1. Al₃InSb₄ (space group No. 156): DFT-r2SCAN calculated band gap Eg 0.96 eV